With PBEsol on HSE06 geometries, we obtain for a Cd-on-Ga substitution (Cd_{Ga}) in wurtzite GaN (charge 0, spin 1/2, about Cs symmetry, nucleus: Ga with 4 N at 1.91 to 1.95 Å, 4.77 Å from the atom with the most spin, mean of 2 alike) a ⁶⁹Ga quadrupole coupling constant of -8.76 MHz and an integrated spin magnetization in the atom's Voronoi volume of 0.001 electrons. With PBEsol on HSE06 geometries, we obtain for Be on Ga's site in beta-Ga2O3 [C2/m] (charge 0, spin 1/2, on the Ga site with 4 O at a mean 1.84 Å, about Cs symmetry, nucleus: Ga with 4 O at 1.83 to 1.88 Å, 4.38 Å from the atom with the most spin) a ⁶⁹Ga quadrupole coupling constant of 17.0 MHz and an integrated spin magnetization in the atom's Voronoi volume of 0.000 electrons.